At the LAK on r²SCAN geometries level, a Ga atom (bonded to 5 O at 1.89 to 2.06 Å) in amorphous-phase Ga2O3 (no defects, quench #1) (remark: such values missed their lab check; a learned potential made the glass) shows a ⁷¹Ga QCC (C_Q) of -6.8 MHz.

At the DFT (r2SCAN) level, a Ga atom (bonded to 4 O; 3.64 Å from the defect) at interstitial H (charge -1; as a hydroxyl; nearest metals Zn at 2.2 Å, Ga at 2.2 Å, Ga at 2.6 Å, Zn at 2.8 Å and In at 3.1 Å) in amorphous InGaZnO4 (remark: such values missed their lab check; a learned potential made the glass; metals trap two of the electrons, and in HSE06 such forms are almost never as stable as charge +1; includes a lasting rearrangement of the glass) shows a ⁷¹Ga QCC (C_Q) of 6.7 MHz and an electric field gradient asymmetry parameter of 0.63.